DFT results

[rev-vdW-DF2] atomic H adsorbed on Ru(0001) precovered with 5.9 CO per nm², 1.02 nm² cell: nearest-neighbour H_ads–Ru_surf distance = 1.89 Å